First-principles data

KPbSb (space group #129)
functional: DFT-LDA
lowest optical phonon frequency at Γ (imaginary shown as negative): 38.65 cm^-1

Tl4InBr3I2 (space group #12)
functional: DFT (PBEsol)
enthalpy of formation: -0.78 eV/atom

SrAgCuZn (space group #160)
functional: r2SCAN meta-GGA
electronic DOS in a window of about ±0.2 eV centered on the Fermi energy: 0.423 states/eV per atom
avg. Fermi velocity vF: 7.790 10⁵ m/s
orientationally averaged unscreened plasma frequency: 6.053 eV
ab-plane unscreened plasma frequency: 7.016 eV
direction-averaged resistivity scaling figure of merit (ρ0λ): 12.21 10⁻¹⁶ Ω m²
ρλ perpendicular to the c-axis: 9.455 10⁻¹⁶ Ω m²

Sb2O2S (space group P21/m)
functional: DFT-LDA
enthalpy of formation: -1.11 eV/atom

zinc telluride (space group #181), +2.25% [0001] uniaxial strain
functional: DD-RSH-CAM
calculated minimum vertical band gap: 1.489 eV
experiment: unstrained ZnTe (F-43m): band gap 2.3 eV (bulk)

ordered Ga0.8Al0.2N (space group #160)
functional: DFT (PBEsol)
remark: without LO-TO splitting
highest Γ-point phonon frequency: 772 cm^-1

Ca2SbN3 (space group #15)
functional: HSE06 hybrid DFT
V/N: 15.8 Å^3/atom

B4P2AsSb (space group P-4m2)
functional: r2SCAN meta-GGA
V/N: 13.6 Å^3/atom

Cd2GeSe4 (space group #121)
functional: mTASK
calculated minimum vertical band gap: 2.938 eV

In2BiSbSe4 (space group #10), -1.6% (001) biaxial strain
functional: DFT (PBEsol)
lowest optical phonon frequency at Γ (imaginary shown as negative): 38.70 cm^-1

CuS (space group P63mc), -2.4% biaxial strain in the (0001) plane
functional: r2SCAN meta-GGA
lowest optical phonon frequency at Γ (imaginary shown as negative): 28.45 cm^-1

ordered Mg0.125Zn0.875S (space group #156)
functional: DFT (PBEsol)
elastic stiffness coefficient c33: 138.6 GPa
elastic stiffness coefficient c44: 26.13 GPa
highest Γ-point phonon frequency of the simulation cell: 367.9 cm^-1
polycrystalline Poisson's ratio ν (Hill average): 0.320
speed of sound (longitudinal, polycrystalline): 5.460 km s⁻¹
vt (polycrystal): 2.810 km s⁻¹